Relaxed structures from a DFT study of an O vacancy near the interface of amorphous La2O3 on amorphous SiO2

They can include metastable forms and reference structures, such as a clean host or a free molecule. Learned potentials proposed many of the starting structures, and made any amorphous part.

A periodic cell (La36O123Si35, charge +2), relaxed in r2SCAN:
194
Lattice="11 0 0 0 11 0 0 0 26.0342" pbc="T T T"
O 4.58 5.842 0.004
Si 1.401 3.864 0.086
O 5.776 8.169 0.213
O 1.085 8.204 0.268
La 1.371 0.827 0.45
O 7.41 10.946 0.56
La 8.732 2.957 0.713
O 9.986 0.448 0.797
O 2.788 3.339 0.83
La 10.428 6.414 0.784
O 0.155 3.31 0.965
O 3.11 10.436 1.065
La 2.88 7.097 1.37
O 6.132 3.304 1.515
O 8.853 5.026 2.13
La 7.302 9.041 2.401
O 5.466 10.603 2.438
O 0.972 6.147 2.539
La 6.547 5.343 2.732
O 9.622 8.486 2.663
O 8.649 2.055 2.836
O 1.341 0.831 2.95
O 4.192 5.787 2.936
La 10.101 0.018 3.264
La 2.828 3.895 3.261
La 6.413 1.587 3.392
O 2.771 8.336 3.416
La 3.266 10.626 3.409
O 6.506 7.522 3.969
O 4.027 2.188 4.14
La 9.759 3.939 4.102
La 0.27 7.594 4.19
O 7.966 10.342 4.366
O 6.967 3.993 4.502
O 1.091 3.732 4.785
La 4.132 7.185 4.941
O 10.225 1.698 5.012
O 0.337 9.829 5.106
La 1.391 1.555 5.63
O 3.664 4.992 5.636
O 10.066 5.807 5.599
O 6.279 1.314 5.821
La 7.596 8.504 5.996
O 1.886 7.412 6.134
O 3.077 10.711 6.097
La 5.375 3.508 6.169
La 8.547 1.008 6.381
La 1.489 5.138 6.732
O 5.473 8.168 6.785
La 1.421 9.45 7.061
La 5.112 10.758 7.399
O 1.642 2.777 7.621
O 8.771 3.066 7.587
O 7.483 10.327 7.622
O 10.718 0.247 7.837
La 8.877 5.607 7.774
O 8.993 7.934 7.825
O 6.222 4.952 8.028
O 5.066 2.01 8.287
O 10.962 5.169 8.582
O 3.469 9.17 8.771
O 2.939 5.374 8.879
La 4.808 6.756 8.892
La 10.679 2.616 9.051
La 9.355 9.851 9.188
La 7.078 2.98 9.266
La 3.217 2.925 9.365
O 4.69 9.361 9.595
O 8.922 1.364 10.065
O 8.483 4.654 10.115
La 1.168 5.948 10.473
O 0.249 8.847 10.575
O 1.157 3.609 10.683
O 2.486 1.114 10.786
O 6.042 6.714 11.025
La 2.543 9.761 11.028
O 3.084 7.301 11.237
O 8.383 9.789 11.405
O 6.491 2.401 11.554
O 4.095 3.753 11.551
La 6.277 8.845 11.75
La 8 5.376 12.136
La 8.506 1.171 12.245
Si 5.353 3.156 12.416
O 4.749 10.493 12.521
La 1.967 2.535 12.551
O 10.56 6.266 12.624
La 10.191 8.773 12.713
La 4.152 6.082 12.819
O 0.003 1.457 13.086
O 5.959 4.464 13.145
O 8.81 3.378 13.227
O 1.822 5.022 13.155
O 1.437 9.727 13.162
O 8.063 7.652 13.334
O 4.614 2.058 13.409
Si 4.67 0.458 13.8
Si 0.474 5.631 13.822
O 5.595 7.732 13.868
O 9.448 10.698 14.026
O 3.208 0.282 14.502
Si 10.537 0.79 14.507
Si 7.038 7.742 14.61
Si 1.966 10.227 14.597
Si 9.374 3.499 14.734
O 10.642 4.543 14.709
O 5.952 0.276 14.798
O 0.89 6.881 14.843
O 0.772 0.08 15.319
O 9.858 2.052 15.321
O 3.425 6.331 15.402
O 2.494 8.909 15.386
O 7.295 9.117 15.432
O 7.322 6.53 15.645
O 8.153 4.05 15.661
Si 2.155 7.372 15.734
Si 6.616 10.442 16.045
O 5.525 4.737 16.169
Si 7.127 5.093 16.35
Si 4.121 5.398 16.608
O 7.705 0.307 16.872
O 2.981 4.305 16.976
O 5.434 10.032 17.063
O 1.988 7.336 17.34
O 0.893 2.791 17.78
O 4.379 6.421 17.835
O 7.501 5.115 17.933
Si 8.161 1.077 18.224
Si 2.302 3.469 18.195
O 9.774 1.261 18.268
O 7.46 2.538 18.291
Si 3.215 7.409 18.42
O 3.395 2.349 18.59
Si 5.105 9.8 18.624
O 3.791 8.878 18.663
Si 10.663 2.509 18.813
O 9.681 3.807 18.885
Si 8.06 3.927 18.888
O 4.782 0.214 19.337
O 6.367 9.121 19.416
O 1.906 4.412 19.46
O 7.708 0.321 19.585
Si 3.719 1.324 19.796
O 2.698 6.854 19.809
O 2.365 0.582 20.264
O 0.274 2.196 20.291
Si 7.462 9.915 20.348
O 7.564 4.14 20.412
O 8.938 9.205 20.466
Si 2.446 5.46 20.559
O 4.362 2.195 21.008
Si 1.052 1.027 21.108
O 3.838 4.844 21.102
O 0.34 8.195 21.205
O 0.024 10.799 21.183
Si 10.273 9.398 21.396
O 1.455 5.881 21.78
Si 4.384 3.551 21.879
Si 7.44 3.882 21.989
Si 1.375 7.459 22.221
O 2.915 8.027 22.158
O 5.867 3.858 22.416
O 1.621 1.54 22.541
O 8.082 2.461 22.471
Si 6.481 10.015 22.554
O 8.114 5.097 22.801
O 4.904 9.614 22.757
O 9.739 9.402 22.913
O 3.482 3.347 23.22
O 6.539 0.469 23.304
Si 3.975 8.391 23.302
O 7.265 8.954 23.531
O 0.927 7.775 23.741
Si 7.599 1.62 23.781
Si 2.466 2.167 23.771
O 4.963 7.209 23.794
Si 8.803 8.685 23.977
O 9.081 7.116 24.161
Si 8.334 5.671 24.289
O 8.85 0.868 24.526
O 1.369 2.914 24.736
O 3.16 8.833 24.667
O 0.987 10.364 24.742
O 3.415 1.3 24.763
O 6.926 2.57 24.88
Si 1.45 8.863 24.877
O 6.9 5.948 25.043
O 9.237 4.812 25.269
Si 5.568 6.875 25.283
O 9.086 9.312 25.443
La 4.908 3.555 25.635
O 1.421 5.439 25.9
Si 8.843 10.878 25.855
La 4.959 10.508 25.972

A periodic cell (La36O123Si35, charge +1, net moment 1 μB), relaxed in r2SCAN:
194
Lattice="11 0 0 0 11 0 0 0 26.0342" pbc="T T T"
La 4.758 0.561 0.032
La 1.127 10.679 0.106
La 5.058 4.248 0.189
O 5.7 8.129 0.39
Si 1.564 3.041 0.512
O 9.8 0.39 0.695
O 7.166 0.161 0.807
O 2.813 4.022 0.846
O 3.174 9.947 0.753
La 8.806 2.999 0.968
O 0.174 3.709 0.997
La 10.536 6.144 1.2
O 1.857 1.607 1.256
La 3.269 7.597 1.371
O 6.618 3.652 1.686
O 4.655 5.8 2.134
O 5.057 0.348 2.392
O 0.852 9.998 2.393
O 9.225 4.768 2.557
O 9.299 7.589 2.572
La 6.374 9.359 2.56
O 1.476 6.534 2.708
La 7.073 5.808 2.951
O 8.725 2.029 3.071
La 2.914 10.913 3.131
O 4.045 8.837 3.217
La 2.883 4.532 3.327
La 9.868 10.902 3.262
La 6.401 1.914 3.546
O 7.579 10.504 4.152
La 10.913 7.534 4.313
O 6.448 7.696 4.306
O 3.802 2.572 4.368
La 9.69 3.786 4.587
O 7.047 4.362 4.626
O 10.777 1.421 4.864
O 1.099 4.075 4.866
La 4.127 7.712 5.229
O 3.786 5.42 5.448
O 10.048 9.466 5.383
O 2.69 10.671 5.529
La 1.874 1.964 5.681
O 9.846 5.962 5.696
O 6.721 1.885 5.835
O 1.744 7.638 6.013
La 7.761 8.675 6.032
La 5.465 3.821 6.235
La 8.828 0.97 6.342
La 1.622 5.41 6.854
O 5.428 8.362 7.029
La 1.206 9.736 6.985
O 9.124 3.118 7.395
O 1.758 2.999 7.697
O 7.586 10.541 7.662
O 10.669 0.36 7.93
La 8.889 5.681 7.919
La 5.106 10.554 7.951
O 6.416 4.935 8.119
O 8.683 7.944 8.111
O 5.114 2.045 8.298
O 2.866 9.993 8.54
O 0.096 5.421 8.629
O 3.112 5.508 8.792
La 10.758 2.747 9.115
La 7.228 2.801 9.132
La 5.034 6.877 9.103
La 9.357 9.879 9.283
La 3.351 3.03 9.421
O 5.292 9.255 9.868
O 9.004 1.372 10.093
O 8.696 4.428 10.087
La 1.299 6.107 10.505
O 0.298 8.682 10.61
O 1.276 3.704 10.7
La 2.798 9.831 10.845
O 2.69 1.238 10.875
O 6.262 6.632 11.143
O 3.341 7.311 11.12
O 6.577 2.41 11.467
O 8.559 9.85 11.503
O 4.221 3.83 11.583
La 6.437 8.896 11.822
La 8.147 5.333 12.077
La 8.61 1.188 12.283
Si 5.483 3.165 12.387
O 4.81 10.51 12.469
La 2.074 2.594 12.568
O 10.688 6.228 12.611
La 10.368 8.762 12.737
La 4.355 6.095 12.791
O 0.12 1.441 13.068
O 6.134 4.431 13.146
O 1.999 5.088 13.131
O 1.651 9.701 13.109
O 8.926 3.38 13.277
O 4.733 2.068 13.383
O 8.26 7.57 13.412
Si 4.779 0.464 13.744
Si 0.624 5.619 13.794
O 5.752 7.678 13.95
O 9.571 10.695 14.058
Si 10.688 0.767 14.495
O 3.385 0.24 14.553
O 6.133 0.25 14.65
Si 2.139 10.179 14.559
O 10.858 4.48 14.679
Si 7.21 7.696 14.652
Si 9.552 3.486 14.755
O 1.001 6.864 14.833
O 0.934 0.036 15.276
O 10.031 2.034 15.33
O 3.548 6.234 15.352
O 2.623 8.848 15.39
O 7.436 9.099 15.452
O 8.393 4.067 15.745
Si 2.294 7.302 15.704
O 7.476 6.535 15.753
Si 6.707 10.438 15.947
O 5.724 4.638 16.056
Si 7.289 5.067 16.375
Si 4.265 5.194 16.455
O 3.209 3.964 16.661
O 7.73 0.352 16.8
O 5.449 10.087 16.908
O 2.124 7.167 17.31
O 0.953 2.629 17.543
O 4.472 6.11 17.77
Si 2.397 3.274 17.895
O 7.555 5.085 17.989
Si 8.201 1.073 18.159
O 9.814 1.214 18.171
O 7.515 2.529 18.323
Si 3.389 7.179 18.344
Si 5.162 9.712 18.445
O 3.963 8.656 18.482
O 3.369 2.181 18.576
Si 10.739 2.462 18.627
O 9.777 3.771 18.76
Si 8.157 3.9 18.919
O 1.98 4.449 18.918
O 6.493 9.067 19.143
O 4.713 0.024 19.273
O 7.763 0.286 19.498
Si 3.707 1.161 19.79
O 2.996 6.657 19.793
O 0.376 2.182 20.099
Si 2.342 5.253 20.242
Si 7.46 9.866 20.172
O 2.351 0.478 20.358
O 7.765 4.085 20.486
O 8.882 9.169 20.507
O 4.426 1.99 20.989
Si 0.99 1.032 21.056
O 1.045 5.703 21.089
O 3.31 4.385 21.155
O 0.233 8.229 21.151
O 10.91 10.836 21.167
Si 10.187 9.426 21.429
O 6.636 10.033 21.549
Si 4.244 3.321 21.898
Si 1.103 7.096 21.886
Si 7.263 3.84 22.002
O 5.659 4.051 22.128
O 2.645 7.598 22.137
O 1.349 1.656 22.505
O 7.554 2.314 22.509
O 4.244 9.645 22.774
Si 5.847 9.942 22.923
O 7.979 4.877 23.016
O 9.737 9.426 22.994
O 3.551 2.944 23.319
Si 3.322 8.437 23.331
O 0.515 6.808 23.371
O 6.071 0.354 23.699
Si 2.293 1.988 23.802
O 6.401 8.72 23.827
Si 7.096 1.653 23.92
O 8.719 7.19 23.97
O 2.001 8.865 24.225
O 4.196 7.492 24.34
Si 9.328 8.616 24.32
Si 8.011 5.779 24.361
O 2.838 0.682 24.54
O 8.434 1.071 24.658
O 6.44 6.198 24.729
Si 1.008 7.618 24.67
O 6.325 2.607 24.93
O 1.401 2.786 24.906
Si 5.742 7.681 24.901
O 10.684 8.403 25.246
O 8.448 9.501 25.312
O 8.703 5.134 25.64
Si 8.46 0.004 25.922
O 1.569 6.764 25.855

A periodic cell (La36O123Si35, charge +1, net moment 1 μB), relaxed in r2SCAN:
194
Lattice="11 0 0 0 11 0 0 0 26.0342" pbc="T T T"
La 4.929 0.129 0.126
Si 1.841 3.744 0.098
O 0.939 7.86 0.139
La 1.339 0.605 0.285
O 5.256 6.715 0.464
O 7.369 10.801 0.633
O 9.935 0.343 0.761
O 3.061 2.833 0.806
La 8.683 2.995 0.903
O 0.484 3.759 0.959
La 10.364 6.276 1.011
O 3.094 10.241 0.999
O 6.285 3.665 1.433
La 2.95 7.39 1.391
O 8.949 4.821 2.354
O 9.2 7.909 2.417
O 5.358 10.995 2.48
O 1.088 6.305 2.575
O 1.243 0.84 2.697
La 7.253 9.286 2.69
La 6.609 5.701 2.771
O 8.466 2.029 2.939
O 4.159 5.79 2.873
La 2.539 4.169 3.215
La 10.141 0.157 3.291
La 6.114 2.028 3.431
O 3.021 8.473 3.386
La 3.141 10.735 3.444
O 6.294 7.719 4.078
O 3.66 2.358 4.231
La 10.94 7.482 4.261
La 9.395 3.892 4.525
O 6.749 4.307 4.505
O 8.137 10.105 4.587
O 0.285 9.696 4.705
O 0.844 3.994 4.841
O 10.305 1.671 5.034
La 3.995 7.218 5.005
O 6.46 1.704 5.63
La 1.534 1.807 5.623
O 3.512 5.021 5.644
O 9.555 6.023 5.662
O 1.659 7.397 6.006
O 2.97 10.797 5.963
La 7.412 8.422 6.233
La 5.27 3.635 6.288
La 8.514 0.892 6.402
La 1.456 5.238 6.871
O 5.212 8.134 6.945
La 1.25 9.555 6.935
O 8.787 3.09 7.463
O 7.303 10.325 7.621
O 10.488 0.026 7.738
O 1.537 2.818 7.67
La 4.799 10.474 7.798
La 8.704 5.584 7.953
O 6.234 4.877 8.119
O 8.626 7.86 8.143
O 4.981 1.973 8.267
O 2.732 9.744 8.645
O 10.89 5.243 8.658
O 2.893 5.389 8.866
La 10.57 2.772 9.138
La 4.801 6.809 9.121
La 7.034 2.779 9.224
La 9.277 9.784 9.287
La 3.167 2.929 9.406
O 5.143 9.155 9.85
O 8.889 1.307 10.03
O 8.548 4.372 10.136
La 1.143 6.044 10.525
O 0.117 8.576 10.636
O 1.124 3.623 10.72
O 2.588 1.174 10.876
La 2.721 9.753 10.902
O 6.115 6.569 11.138
O 3.178 7.24 11.149
O 6.498 2.341 11.542
O 4.147 3.767 11.53
O 8.45 9.83 11.524
La 6.323 8.855 11.761
La 8.016 5.304 12.121
La 8.545 1.154 12.268
Si 5.375 3.123 12.4
O 4.726 10.465 12.514
La 1.986 2.541 12.587
O 10.619 6.201 12.649
La 4.247 6.05 12.809
La 10.241 8.725 12.761
O 0.02 1.451 13.1
O 1.492 9.722 13.107
O 6.008 4.39 13.173
O 1.919 5.031 13.172
O 8.849 3.364 13.28
O 4.603 2.047 13.387
O 8.163 7.503 13.383
Si 4.663 0.449 13.766
Si 0.556 5.6 13.834
O 5.661 7.635 13.925
O 9.456 10.712 14.059
O 3.226 0.287 14.516
Si 10.569 0.776 14.521
Si 2.001 10.207 14.546
Si 7.117 7.684 14.619
O 5.976 0.273 14.724
O 10.769 4.481 14.722
Si 9.459 3.495 14.763
O 0.951 6.857 14.856
O 0.802 0.032 15.303
O 2.553 8.895 15.343
O 7.369 9.123 15.329
O 9.927 2.048 15.359
O 3.51 6.329 15.384
O 8.287 4.114 15.712
Si 2.233 7.363 15.709
O 7.407 6.59 15.783
Si 6.678 10.435 15.934
O 5.647 4.734 16.16
Si 7.233 5.121 16.407
Si 4.222 5.371 16.553
O 7.792 0.343 16.672
O 3.109 4.225 16.838
O 5.538 10.02 17.002
O 2.075 7.331 17.317
O 1.027 2.694 17.616
O 4.443 6.35 17.822
Si 8.273 1.086 18.014
O 7.571 5.11 18.007
O 9.886 1.234 18.098
O 7.577 2.541 18.14
Si 2.409 3.413 18.052
Si 3.301 7.367 18.393
O 3.518 2.361 18.569
Si 10.78 2.471 18.643
O 3.908 8.827 18.634
Si 5.207 9.773 18.559
O 9.807 3.775 18.75
Si 8.184 3.868 18.851
O 1.913 4.405 19.235
O 4.885 0.193 19.263
O 7.808 0.308 19.34
O 6.478 9.088 19.331
Si 3.868 1.322 19.758
O 2.763 6.785 19.766
O 0.376 2.168 20.127
Si 7.633 9.926 20.145
O 2.514 0.599 20.247
O 9.105 9.206 20.193
O 7.76 3.903 20.416
Si 2.383 5.372 20.422
Si 1.148 1.039 20.992
O 4.538 2.171 20.978
O 0.37 8.127 20.998
O 0.175 10.768 21.019
O 3.673 4.698 21.098
Si 10.382 9.388 21.182
O 1.28 5.737 21.561
Si 4.425 3.518 21.864
Si 7.431 3.754 21.979
Si 1.253 7.291 22.061
O 2.8 7.804 22.071
O 5.872 4.087 22.275
O 1.589 1.636 22.436
O 7.66 2.24 22.556
O 4.803 9.254 22.734
O 9.867 9.389 22.704
O 8.304 4.819 22.823
O 7.445 8.677 22.945
O 3.649 3.19 23.26
Si 3.758 8.125 23.291
Si 6.194 9.51 23.488
O 0.774 7.543 23.578
O 6.411 0.087 23.686
Si 2.504 2.081 23.703
Si 8.907 8.617 23.696
O 4.655 6.866 23.837
Si 7.25 1.496 23.938
O 9.205 7.056 23.968
Si 8.404 5.659 24.197
O 3.22 0.942 24.563
O 2.937 8.586 24.608
O 8.63 1.043 24.691
O 1.501 2.885 24.735
O 6.904 6.119 24.675
O 0.749 10.07 24.716
Si 1.266 8.583 24.773
O 6.344 2.346 24.948
Si 5.723 7.16 25.043
O 5.959 8.808 25.003
O 8.895 9.376 25.118
O 9.058 4.861 25.403
La 4.883 4.131 25.763
Si 8.745 10.839 25.834
O 2.611 5.155 25.946

A periodic cell (La36O123Si35, charge +2), relaxed in r2SCAN:
194
Lattice="11 0 0 0 11 0 0 0 26.0342" pbc="T T T"
La 5.178 4.344 0.148
La 1.103 10.721 0.094
O 5.59 8.553 0.175
Si 1.62 2.993 0.526
O 9.828 0.424 0.704
O 3.025 3.777 0.789
O 3.114 9.932 0.773
O 7.224 0.084 0.925
La 8.946 3.002 1.037
O 0.332 3.832 1.021
La 10.533 6.193 1.2
O 1.755 1.586 1.349
La 3.22 7.635 1.41
O 6.662 3.606 1.637
O 4.758 5.885 1.918
O 5.027 0.37 2.304
O 0.844 9.963 2.383
O 9.205 7.59 2.549
O 9.299 4.769 2.594
La 6.424 9.306 2.622
O 1.482 6.531 2.695
La 7.136 5.791 2.983
O 8.761 2.023 3.103
La 2.909 10.941 3.132
O 4.077 8.85 3.232
La 2.866 4.5 3.318
La 9.893 10.868 3.282
La 6.431 1.881 3.519
O 7.566 10.489 4.161
O 3.735 2.529 4.286
La 10.884 7.486 4.341
O 6.449 7.647 4.332
O 7.041 4.29 4.585
La 9.687 3.765 4.654
O 10.781 1.392 4.885
O 1.105 4.09 4.859
La 4.122 7.723 5.251
O 3.82 5.403 5.352
O 10.044 9.424 5.372
O 2.673 10.654 5.519
La 1.866 1.941 5.688
O 9.701 5.989 5.663
O 6.703 1.855 5.808
O 1.721 7.606 5.995
La 7.769 8.618 6.089
La 5.491 3.801 6.244
La 8.815 0.942 6.356
La 1.684 5.386 6.881
O 5.437 8.346 7.039
La 1.206 9.714 6.996
O 9.14 3.108 7.373
O 1.777 2.987 7.693
O 7.595 10.512 7.668
O 10.677 0.343 7.929
La 8.9 5.67 7.961
La 5.121 10.541 7.979
O 6.448 4.919 8.098
O 8.696 7.932 8.15
O 5.14 2.043 8.294
O 2.875 9.962 8.53
O 0.127 5.418 8.608
O 3.155 5.486 8.762
La 10.774 2.726 9.117
La 5.051 6.876 9.138
La 7.243 2.799 9.164
La 9.375 9.875 9.321
La 3.367 3.009 9.43
O 5.31 9.24 9.879
O 9.016 1.367 10.101
O 8.713 4.424 10.1
La 1.301 6.092 10.522
O 0.3 8.695 10.622
O 1.283 3.698 10.688
O 2.678 1.229 10.861
La 2.78 9.821 10.852
O 3.339 7.288 11.111
O 6.273 6.636 11.166
O 6.587 2.42 11.478
O 8.564 9.853 11.53
O 4.229 3.839 11.572
La 6.443 8.903 11.855
La 8.152 5.338 12.107
La 8.621 1.196 12.311
Si 5.484 3.173 12.389
O 4.78 10.507 12.445
La 2.077 2.59 12.571
O 10.683 6.22 12.594
La 4.359 6.096 12.813
La 10.371 8.763 12.769
O 0.118 1.465 13.084
O 1.99 5.08 13.12
O 1.645 9.724 13.106
O 6.125 4.436 13.16
O 8.905 3.388 13.311
O 4.72 2.07 13.364
O 8.269 7.566 13.444
Si 4.774 0.465 13.718
Si 0.617 5.619 13.786
O 5.761 7.678 13.969
O 9.584 10.707 14.072
O 3.393 0.25 14.549
Si 10.696 0.784 14.514
O 6.156 0.245 14.581
Si 2.145 10.193 14.557
O 10.848 4.498 14.688
Si 7.215 7.701 14.683
Si 9.544 3.5 14.786
O 1.001 6.884 14.794
O 0.947 0.052 15.283
O 10.034 2.047 15.348
O 3.541 6.234 15.352
O 2.634 8.853 15.367
O 7.438 9.116 15.465
Si 2.288 7.311 15.683
O 8.397 4.084 15.788
O 7.477 6.551 15.795
Si 6.703 10.469 15.916
O 5.726 4.657 16.097
Si 7.291 5.084 16.423
Si 4.255 5.202 16.471
O 3.203 3.966 16.663
O 7.709 0.416 16.756
O 5.417 10.143 16.85
O 2.089 7.187 17.282
O 0.937 2.632 17.563
O 4.431 6.127 17.784
Si 2.379 3.29 17.898
O 7.56 5.103 18.038
Si 8.194 1.106 18.127
O 9.806 1.242 18.16
Si 3.345 7.212 18.323
O 7.505 2.554 18.353
O 3.931 8.688 18.436
Si 5.136 9.738 18.382
O 3.353 2.216 18.605
Si 10.734 2.468 18.66
O 9.77 3.773 18.842
O 1.933 4.484 18.888
Si 8.147 3.913 18.973
O 6.479 9.064 19.03
O 4.715 0.044 19.238
O 7.767 0.275 19.438
Si 3.712 1.17 19.788
O 2.913 6.707 19.769
O 0.383 2.158 20.126
Si 7.461 9.838 20.057
Si 2.324 5.271 20.211
O 2.37 0.466 20.366
O 8.872 9.124 20.399
O 7.732 4.092 20.546
O 4.435 1.987 21.001
Si 0.991 0.979 21.054
O 3.357 4.404 21.051
O 1.06 5.661 21.136
O 0.203 8.171 21.087
O 10.909 10.779 21.093
Si 10.165 9.379 21.336
O 6.624 10.025 21.424
Si 4.206 3.335 21.876
Si 1.096 7.09 21.866
Si 7.208 3.888 22.059
O 2.63 7.626 22.091
O 5.604 4.073 22.194
O 1.322 1.509 22.555
O 7.502 2.386 22.631
O 4.286 9.639 22.765
Si 5.904 9.89 22.815
O 9.682 9.385 22.892
O 7.875 4.965 23.077
O 3.43 2.989 23.258
Si 3.347 8.425 23.278
O 0.522 6.863 23.369
O 6.476 8.618 23.642
O 6.18 0.237 23.677
Si 2.293 1.941 23.805
Si 6.997 1.65 23.981
O 8.787 7.194 24.105
O 4.238 7.439 24.236
O 2.072 8.883 24.217
Si 9.345 8.673 24.284
Si 8.018 5.816 24.442
O 2.946 0.701 24.582
Si 1.026 7.682 24.654
O 8.34 1.234 24.822
Si 5.744 7.773 24.827
O 1.364 2.663 24.946
O 6.483 6.304 24.935
O 5.999 2.426 24.956
O 10.727 8.54 25.192
O 8.454 9.609 25.216
O 8.683 5.076 25.682
O 1.543 6.82 25.858
Si 8.466 0.045 25.967
La 4.831 0.195 26.025

A periodic cell (La36O123Si35, charge +1, net moment 1 μB), relaxed in r2SCAN:
194
Lattice="11 0 0 0 11 0 0 0 26.0342" pbc="T T T"
La 4.908 0.195 0.134
Si 1.916 3.731 0.092
O 0.954 7.834 0.168
La 1.328 0.601 0.276
O 5.315 6.79 0.538
O 7.359 10.836 0.628
O 3.155 2.802 0.745
O 9.928 0.348 0.76
La 8.618 2.996 0.896
O 0.611 3.778 1.024
La 10.381 6.26 1.041
O 3.098 10.259 0.998
O 6.297 3.694 1.421
La 2.974 7.405 1.411
O 8.949 4.81 2.348
O 9.176 7.898 2.424
O 5.351 0.022 2.486
O 1.101 6.32 2.611
O 1.235 0.847 2.685
La 7.235 9.301 2.683
La 6.609 5.727 2.777
O 8.44 2.032 2.933
O 4.152 5.797 2.889
La 2.509 4.184 3.199
La 10.131 0.172 3.285
La 6.085 2.056 3.435
O 3.04 8.495 3.39
La 3.134 10.754 3.446
O 6.282 7.737 4.081
O 3.635 2.369 4.225
La 10.917 7.498 4.271
La 9.38 3.896 4.524
O 6.741 4.322 4.511
O 8.135 10.106 4.582
O 0.281 9.712 4.7
O 0.831 4.004 4.84
O 10.292 1.682 5.027
La 3.983 7.225 5.014
O 6.445 1.714 5.626
La 1.526 1.819 5.618
O 3.502 5.031 5.663
O 9.535 6.03 5.66
O 1.642 7.409 6.007
O 2.961 10.812 5.972
La 7.402 8.426 6.225
La 5.26 3.651 6.293
La 8.499 0.897 6.393
La 1.443 5.248 6.87
O 5.204 8.139 6.949
La 1.239 9.569 6.934
O 8.774 3.097 7.458
O 7.292 10.332 7.614
O 10.477 0.042 7.739
O 1.526 2.825 7.666
La 4.791 10.475 7.803
La 8.691 5.59 7.952
O 6.222 4.886 8.123
O 8.622 7.867 8.132
O 4.97 1.979 8.265
O 2.73 9.714 8.639
O 10.875 5.244 8.656
O 2.878 5.396 8.87
La 10.56 2.77 9.126
La 4.786 6.82 9.124
La 7.022 2.784 9.219
La 9.257 9.791 9.279
La 3.155 2.934 9.402
O 5.143 9.154 9.854
O 8.876 1.31 10.02
O 8.531 4.377 10.138
La 1.131 6.043 10.522
O 0.101 8.584 10.625
O 1.108 3.625 10.715
O 2.568 1.173 10.862
La 2.692 9.748 10.897
O 6.101 6.573 11.148
O 3.168 7.241 11.155
O 6.479 2.329 11.533
O 4.132 3.765 11.529
O 8.422 9.829 11.514
La 6.299 8.856 11.777
La 8.002 5.309 12.12
La 8.533 1.158 12.252
Si 5.36 3.115 12.393
O 4.67 10.449 12.504
La 1.971 2.539 12.578
O 10.61 6.209 12.645
La 10.217 8.726 12.748
La 4.236 6.044 12.812
O 0.015 1.427 13.082
O 1.462 9.697 13.099
O 5.998 4.378 13.167
O 1.903 5.03 13.175
O 8.842 3.366 13.273
O 4.587 2.037 13.377
O 8.155 7.503 13.398
Si 4.611 0.437 13.752
Si 0.542 5.609 13.834
O 5.657 7.61 13.953
O 9.423 10.717 14.041
O 3.162 0.307 14.485
Si 10.55 0.765 14.505
Si 1.967 10.195 14.534
Si 7.115 7.676 14.641
O 5.895 0.222 14.727
O 10.744 4.501 14.724
Si 9.451 3.494 14.755
O 0.941 6.864 14.857
O 9.943 2.053 15.338
O 2.557 8.897 15.327
O 7.352 9.121 15.348
O 0.76 10.995 15.299
O 3.493 6.322 15.385
O 8.272 4.079 15.72
Si 2.227 7.368 15.705
O 7.43 6.579 15.805
Si 6.673 10.452 15.929
O 5.641 4.744 16.143
Si 7.228 5.102 16.408
O 7.795 0.46 16.52
Si 4.221 5.381 16.554
O 3.134 4.22 16.861
O 5.63 10.056 17.101
O 2.074 7.351 17.315
O 1.038 2.725 17.603
O 4.445 6.371 17.815
Si 8.309 1.045 17.932
O 9.915 1.25 18.017
O 7.537 5.04 18.012
Si 2.44 3.387 18.061
O 7.569 2.441 18.279
Si 3.3 7.383 18.392
O 3.524 2.289 18.542
Si 10.786 2.476 18.614
O 3.905 8.843 18.639
Si 5.238 9.753 18.639
O 9.79 3.761 18.747
Si 8.168 3.825 18.883
O 7.938 -0.001 19.1
Si 8.027 9.374 19.163
O 1.978 4.356 19.275
O 4.92 0.161 19.365
O 6.449 8.966 19.417
Si 3.875 1.3 19.777
O 2.749 6.785 19.754
O 0.372 2.155 20.096
O 2.515 0.589 20.273
O 9.108 9.03 20.318
O 7.753 3.936 20.445
Si 2.411 5.373 20.434
Si 1.127 1.028 20.979
O 4.524 2.205 20.966
O 0.137 10.764 20.962
O 3.721 4.757 21.129
O 0.45 8.143 21.05
Si 10.409 9.362 21.22
O 1.286 5.712 21.561
Si 4.422 3.533 21.877
Si 7.431 3.76 22.005
Si 1.29 7.254 22.099
O 2.855 7.707 22.122
O 5.871 4.069 22.33
O 1.538 1.633 22.432
O 7.678 2.24 22.549
O 9.933 9.411 22.75
O 4.806 9.233 22.769
O 8.294 4.826 22.853
O 7.472 8.787 22.911
O 3.619 3.185 23.251
Si 3.791 8.087 23.34
Si 6.197 9.538 23.503
O 0.799 7.496 23.613
O 6.371 0.126 23.681
Si 2.478 2.069 23.689
Si 8.912 8.653 23.691
Si 7.263 1.5 23.931
O 4.71 6.855 23.914
O 9.192 7.083 23.928
Si 8.436 5.676 24.215
O 3.194 0.916 24.526
O 2.953 8.552 24.643
O 8.641 1.018 24.665
O 1.498 2.879 24.745
O 0.761 10.035 24.741
O 6.953 6.133 24.758
Si 1.28 8.55 24.8
O 6.399 2.378 24.957
O 6.007 8.837 25.019
Si 5.78 7.195 25.107
O 8.89 9.37 25.137
O 9.127 4.873 25.398
La 4.927 4.172 25.715
Si 8.739 10.841 25.835
O 2.687 5.141 25.923
